Calculated properties

## La₂IBr₂ in C2/m
r2SCAN results
ε∞ (r2SCAN): 9.82

## MnMgRbSb₂ in I-4m2
r2SCAN results
mass per unit volume: 4.34 g/cm³
energy relative to competing phases: 49 meV/atom
cohesion energy: 2.64 eV atom⁻¹
DOS(EF): 0.34 per eV per atom

## Sc₂AsSe in P4/mmm
r2SCAN results
average volume per atom: 20.4 Å³/atom

## KTl3Cl4 in Pm-3m
r2SCAN+rVV10 results
mass per unit volume: 5.18 g/cm³
energy relative to competing phases: 29 meV/atom
cohesion energy: 3.11 eV atom⁻¹

## SnKP in P6₃mc
r2SCAN+rVV10 results
formation energy: -0.44 eV atom⁻¹

## magnesiochromite (magnesium chromite)
PBE results
mass per unit volume: 4.33 g/cm³
energy relative to competing phases: -43 meV/atom
cohesion energy: 5.40 eV atom⁻¹
experiment: density = 4.43 g/cm³ (spinel, given as specific gravity)

## Mn₂OF₃ in Imma
G0W0 from HSE06 results
minimum direct quasiparticle gap within a single spin channel (G_0W_0, HSE06 starting point): 2.38 eV
CBM exchange splitting (G0W0, HSE06 starting point): 2.38 eV
QP energy gap Eg from HSE06-based G0W0: 2.38 eV
VBM exchange splitting ΔEex (G₀W₀/HSE06): 2.27 eV

## MnBe₂I₆ in Ibam
r2SCAN+U+rVV10 results
mass per unit volume: 4.28 g/cm³
energy relative to competing phases: 38 meV/atom

## BaCoC₂O₆ in R-3
r2SCAN results
largest site-resolved magnetic moment: 2.59 Bohr magnetons
net magnetization: 0.00 T
energy change from FM to the most stable non-FM ordering: -13 meV per magnetic atom

## NaCoS2 in Pna21
r2SCAN+rVV10 results
largest site-resolved magnetic moment: 1.85 Bohr magnetons
net magnetization: 0.00 T
abs(P(EF)): 0.0 %
energy change from FM to the most stable non-FM ordering: -92.4 meV per magnetic atom

## Ta₂CN in P4/mmm
r2SCAN results
average volume per atom: 10.9 Å³/atom

## Ru₂K₃Cl₉ in R3
r2SCAN+U results
average volume per atom: 25.4 Å³/atom